| compound | symmetry | functional | energy of formation [eV per atom] |
|---|---|---|---|
| In2Cr3O12 | No. 60 | r2SCAN | -1.79 |
| CoIr7Au | No. 164 | r2SCAN | 0.05 |